Simulation summary

compound  space group  system  functional  remark  result
CuAu-I ordered InGaAs2  P-4m2  Ga on As's site, net spin 0 μB at charge 0 and 1 μB at charge -1  HISS  such values missed their lab check  relaxation energy (charge 0, from the geometry of charge -1) 0.24 eV; Huang Rhys factor (charge 0, from the geometry of charge -1) 23; effective phonon energy (charge 0, along the 0/-1 configuration coordinate) 10 meV; relaxation energy (charge -1, from the geometry of charge 0) 0.29 eV; Huang Rhys factor (charge -1, from the geometry of charge 0) 25; effective phonon energy (charge -1, along the 0/-1 configuration coordinate) 11 meV
zinc-blende SiGe  F-43m  Hg on Si's site, an ordered alloy, net spin 3 μB at charge +1 and 2 μB at charge 0  r²SCAN  the spin is unsure; a lower electronic state was found; one charge would lose its carrier to a band; such values missed their lab check  relaxation energy (charge +1, from the geometry of charge 0) 0.04 eV; Huang Rhys factor (charge +1, from the geometry of charge 0) 1.8; effective phonon energy (charge +1, along the +1/0 configuration coordinate) 22 meV; relaxation energy (charge 0, from the geometry of charge +1) 0.04 eV; Huang Rhys factor (charge 0, from the geometry of charge +1) 1.9; effective phonon energy (charge 0, along the +1/0 configuration coordinate) 23 meV
monoclinic zirconia  #14  silicon replacing zirconium, N↑ − N↓ equivalent to 1 μB at q = +1 and 0 μB at q = 0, higher-lying local minimum at q = +1  HSE  from an extrapolated curve; such values missed their lab check  relaxation energy (charge +1, from the geometry of charge 0) 1.18 eV; Huang Rhys factor (charge +1, from the geometry of charge 0) 29
low quartz (silica)  -  potassium interstitial defect, N↑ − N↓ equivalent to 1 μB at q = 0 and 0 μB at q = -1, higher-lying local minimum at q = -1  r²SCAN  one charge is never the lowest (negative U); such values missed their lab check  relaxation energy (charge 0, from the geometry of charge -1) 1.80 eV; Huang Rhys factor (charge 0, from the geometry of charge -1) 53; effective phonon energy (charge 0, along the 0/-1 configuration coordinate) 29 meV; effective phonon energy (charge -1, along the 0/-1 configuration coordinate) 27 meV; emission width at 0 K (hole capture at charge -1) 0.68 eV
silicon  -  substitutional iron atom, spin-polarized, total moment 3 μB at charge state +1 and 4 μB at charge state 0  HSE  the spin is unsure; such values missed their lab check  relaxation energy (charge +1, from the geometry of charge 0) 0.07 eV; Huang Rhys factor (charge +1, from the geometry of charge 0) 3.5; effective phonon energy (charge +1, along the +1/0 configuration coordinate) 19 meV; relaxation energy (charge 0, from the geometry of charge +1) 0.08 eV; Huang Rhys factor (charge 0, from the geometry of charge +1) 4.0; effective phonon energy (charge 0, along the +1/0 configuration coordinate) 19 meV
monoclinic hafnium oxide  #14  phosphorus replacing oxygen, O site type: 3 × Hf at mean 2.08 Å, spin polarization 0 μB at q = +3 and 1 μB at q = +2, metastable minimum used for q = +3  HISS  it has rearranged away from the named sites; one charge is never the lowest (negative U); such values missed their lab check  relaxation energy (charge +3, from the geometry of charge +2) 2.41 eV; relaxation energy (charge +2, from the geometry of charge +3) 1.55 eV
alpha-Al2O3  R-3c  Hf on Al's site, net spin 0 μB at charge +1 and 1 μB at charge 0  r²SCAN  such values missed their lab check  relaxation energy (charge +1, from the geometry of charge 0) 1.11 eV; Huang Rhys factor (charge +1, from the geometry of charge 0) 15; effective phonon energy (charge +1, along the +1/0 configuration coordinate) 61 meV; relaxation energy (charge 0, from the geometry of charge +1) 1.07 eV; Huang Rhys factor (charge 0, from the geometry of charge +1) 15; effective phonon energy (charge 0, along the +1/0 configuration coordinate) 60 meV
IGZO  #10  complex of nitrogen replacing oxygen and the oxygen vacancy, ordered-cation model, O site with local environment Ga×2, Zn×2, mean 1.99 Å, and O site with local environment Ga×2, Zn×2, mean 1.99 Å, N↑ − N↓ equivalent to 1 μB at q = +2 and 0 μB at q = +1, q = +2 not in its lowest-energy configuration but a metastable one  HSE  the pair isn't bound at some charges; such values missed their lab check  relaxation energy (charge +2, from the geometry of charge +1) 0.83 eV; Huang Rhys factor (charge +2, from the geometry of charge +1) 25; effective phonon energy (charge +2, along the +2/+1 configuration coordinate) 27 meV; relaxation energy (charge +1, from the geometry of charge +2) 1.01 eV; Huang Rhys factor (charge +1, from the geometry of charge +2) 27; effective phonon energy (charge +1, along the +2/+1 configuration coordinate) 32 meV
A-lanthanum oxide  -  zirconium replacing lanthanum, spin-polarized, total moment 1 μB at charge state 0 and 0 μB at charge state -1  r²SCAN  such values missed their lab check  relaxation energy (charge 0, from the geometry of charge -1) 0.71 eV; Huang Rhys factor (charge 0, from the geometry of charge -1) 21; effective phonon energy (charge 0, along the 0/-1 configuration coordinate) 25 meV; effective phonon energy (charge -1, along the 0/-1 configuration coordinate) 24 meV
C  Fd-3m  Ge on C's site next to a vacancy of C, net spin 2 μB at charge 0 and 1 μB at charge -1  DD-r²SCAN  such values missed their lab check  relaxation energy (charge 0, from the geometry of charge -1) 0.06 eV; Huang Rhys factor (charge 0, from the geometry of charge -1) 0.61; effective phonon energy (charge 0, along the 0/-1 configuration coordinate) 103 meV; relaxation energy (charge -1, from the geometry of charge 0) 0.06 eV; Huang Rhys factor (charge -1, from the geometry of charge 0) 0.61; effective phonon energy (charge -1, along the 0/-1 configuration coordinate) 104 meV
4H-silicon carbide  #186  iridium interstitial defect, N↑ − N↓ equivalent to 1 μB at q = +2 and 0 μB at q = +1, higher-lying local minimum at q = +2  HSE  one charge is never the lowest (negative U); such values missed their lab check  relaxation energy (charge +2, from the geometry of charge +1) 0.40 eV; Huang Rhys factor (charge +2, from the geometry of charge +1) 11; effective phonon energy (charge +2, along the +2/+1 configuration coordinate) 30 meV; relaxation energy (charge +1, from the geometry of charge +2) 0.46 eV; Huang Rhys factor (charge +1, from the geometry of charge +2) 11; effective phonon energy (charge +1, along the +2/+1 configuration coordinate) 35 meV
gallium arsenide  -  complex of silicon replacing gallium and the arsenic vacancy, N↑ − N↓ equivalent to 0 μB at q = +2 and 1 μB at q = +1, higher-lying local minimum at q = +2  HSE  one charge is never the lowest (negative U); the pair isn't bound at some charges; such values missed their lab check  relaxation energy (charge +2, from the geometry of charge +1) 0.92 eV; relaxation energy (charge +1, from the geometry of charge +2) 0.36 eV
gallium nitride  -  complex of manganese replacing gallium and the gallium vacancy, spin-polarized, total moment 2 μB at charge state -1 and 3 μB at charge state -2  r²SCAN  the spin is unsure; may be a broken-symmetry spin state; such values missed their lab check  relaxation energy (charge -1, from the geometry of charge -2) 0.42 eV; Huang Rhys factor (charge -1, from the geometry of charge -2) 6.8; effective phonon energy (charge -1, along the -1/-2 configuration coordinate) 52 meV; relaxation energy (charge -2, from the geometry of charge -1) 0.65 eV; Huang Rhys factor (charge -2, from the geometry of charge -1) 11; effective phonon energy (charge -2, along the -1/-2 configuration coordinate) 52 meV
beta-Si3N4  P63/m  Zr on Si's site, net spin 0 μB at charge 0 and 1 μB at charge -1  DD-r²SCAN  such values missed their lab check  relaxation energy (charge 0, from the geometry of charge -1) 0.95 eV; Huang Rhys factor (charge 0, from the geometry of charge -1) 19; effective phonon energy (charge 0, along the 0/-1 configuration coordinate) 44 meV; relaxation energy (charge -1, from the geometry of charge 0) 0.83 eV; Huang Rhys factor (charge -1, from the geometry of charge 0) 17; effective phonon energy (charge -1, along the 0/-1 configuration coordinate) 41 meV
aluminum nitride  -  complex of beryllium replacing aluminum and the aluminum vacancy, N↑ − N↓ equivalent to 1 μB at q = +1 and 0 μB at q = 0, higher-lying local minimum at q = 0  r²SCAN  the same atoms are lower as another defect; such values missed their lab check  relaxation energy (charge +1, from the geometry of charge 0) 0.54 eV; Huang Rhys factor (charge +1, from the geometry of charge 0) 8.0; effective phonon energy (charge +1, along the +1/0 configuration coordinate) 54 meV; relaxation energy (charge 0, from the geometry of charge +1) 0.61 eV; Huang Rhys factor (charge 0, from the geometry of charge +1) 8.5; effective phonon energy (charge 0, along the +1/0 configuration coordinate) 61 meV
germanium  -  complex of a substitutional gallium atom and a monovacancy, spin-polarized, total moment 1 μB at charge state -2 and 0 μB at charge state -3  HISS  such values missed their lab check  relaxation energy (charge -2, from the geometry of charge -3) 0.10 eV; Huang Rhys factor (charge -2, from the geometry of charge -3) 8.7; effective phonon energy (charge -2, along the -2/-3 configuration coordinate) 12 meV; relaxation energy (charge -3, from the geometry of charge -2) 0.19 eV; Huang Rhys factor (charge -3, from the geometry of charge -2) 14; effective phonon energy (charge -3, along the -2/-3 configuration coordinate) 13 meV